Computed values

r2SCAN predicts that Ag3LiNi2H4 (C2) (constrained to the Pt2LiAg3H4 lattice) has a DOS near EF (about ±0.2 eV) of 0.191 states/eV per atom.
PBE predicts that MnPbS3 (P63mc) (remark: doubtful) has a DOS near EF (about ±0.2 eV) of 0.178 states/eV per atom and a DOS spin polarization near EF of -26.32 %.
PBEsol gives AgGeN (P63mc) a DOS near EF (about ±0.2 eV) of 0.021 states/eV per atom.
PBE gives VSrP2 (I4/mmm) a DOS near EF (about ±0.2 eV) of 0.566 states/eV per atom.
optB88-vdW predicts that CoFe2Mn2 (Cm) (+3.6% (001) biaxial strain) (remark: doubtful) has a DOS near EF (about ±0.2 eV) of 1.528 states/eV per atom, a DOS spin polarization near EF of -9.02 % and a largest on-site spin moment of 1.406 Bohr magnetons.
PBE gives In6ZrBa (P4/mmm) (uniaxial strain ε = +2% along [001]) a DOS near EF (about ±0.2 eV) of 0.470 states/eV per atom.
PBEsol predicts that TiHfSiGe (Pm) (-3% biaxial strain parallel to (001), zero out-of-plane strain) has a DOS near EF (about ±0.2 eV) of 0.315 states/eV per atom and a mean biaxial stress (tension positive) of -12.24 GPa.
PBE gives VLaNaO4 (I4mm) a DOS near EF (about ±0.2 eV) of 0.503 states/eV per atom, a DOS spin polarization near EF of 86.88 % and a largest on-site spin moment of 0.704 Bohr magnetons.